orthorhombic WNb [Cmmm] / PET-OMAD-S (machine-learned potential) / energy per atom referenced to the Cmme structure: -9.110 meV atom⁻¹